1. InBr2Cl (C2): HSE06+D3 calculated E_g 4.0 eV
2. Co2Mo (Cmcm), at a pressure of 15 GPa: HISS+SOC calculated E_g 0.0 eV
3. ordered Mg0.2Hg0.8S (I-4m2): optB88-vdW calculated E_g 0.0 eV
4. PbGeSi (P-1): HSE calculated E_g 0.0 eV
5. Rh3Y2Ge (R-3m): HSE calculated E_g 0.0 eV
6. Si4C3Ge (P-43m), at a pressure of 1.5 GPa: HSE calculated E_g 0.0 eV
7. ordered Al2Se2.5S0.5 (P1): r2SCAN+rVV10 calculated E_g 2.6 eV
8. Li2B2STe2Se (C2): revTPSS calculated E_g 1.6 eV
9. WNbS2Se2 (Cm): HSE calculated E_g 0.0 eV
10. PtSr2O4 (Cmmm): GGA-PBEsol calculated E_g 0.8 eV
11. rutile germanium dioxide (P42/mnm), +3% shear, axes [001] and [100]: HSE calculated E_g 3.8 eV; vs measured: unstrained GeO2 (rutile, P42/mnm): band gap 4.6 eV
12. Ag2PbS2 (P-3m1), in the unit cell of BaAg2S2: revTPSS calculated E_g 0.4 eV
13. In2ZrF6 (P-3m1): LDA calculated E_g 3.1 eV
14. AuCa2As (Fm-3m), in the unit cell of Ca2AuSb: HSE calculated E_g 0.3 eV
15. CGe12Si3 (P3m1): HISS calculated E_g 0.0 eV
16. ZnRu2W (Fm-3m), at a pressure of 2.5 GPa: GGA-PBEsol calculated E_g 0.0 eV
17. Ir3Pt (Cmmm): HSE calculated E_g 0.0 eV
18. ZnLaCsTe3 (Cmcm): DD-r2SCANH calculated E_g 2.9 eV; vs measured: band gap 2.12 eV (orthorhombic, approximate)
19. ordered InP0.8Sb0.2 (Imm2), (100)-plane biaxial strain: -2.4%: HSE calculated E_g 1.0 eV
20. TaAg3Se4 (P-43m): LAK calculated E_g 2.0 eV
21. Si7C (Pmm2), ε_[100] = -2.4%, uniaxial: HSE03 calculated E_g 0.0 eV
22. AgMgRbTe2 (I-4m2), in the unit cell of CsMgAgTe2: r2SCAN0 calculated E_g 3.2 eV
23. Au2RbCsO4 (Amm2): r²SCAN calculated E_g 1.9 eV
24. AlAu2Hf (Fm-3m): HISS calculated E_g 0.0 eV